Heusler InMgNi2
functional: HSE03
DOS within ~0.2 eV of E_F: 0.439 states/eV per atom
Fermi velocity averaged over the Fermi surface: 7.889 10⁵ m/s

HfPt4W [Pmmm]
functional: DFT (PBEsol)
DOS within ~0.2 eV of E_F: 0.508 states/eV per atom
G_VRH: 114.3 GPa
aggregate Young's modulus Y (VRH): 300.5 GPa
VRH Poisson's ratio: 0.315
polycrystalline longitudinal sound velocity: 4.578 km s⁻¹
polycrystalline transverse sound velocity: 2.380 km s⁻¹

Ge2Ir2MgY [P-3m1]
functional: mTASK
DOS within ~0.2 eV of E_F: 0.353 states/eV per atom

C3Ge2Si5 [I-4m2], (001) plane strained biaxially by +1.6%, remaining dimensions unchanged
functional: DFT (PBEsol)
DOS within ~0.2 eV of E_F: 0.155 states/eV per atom
average in-plane stress (tensile positive): 4.506 GPa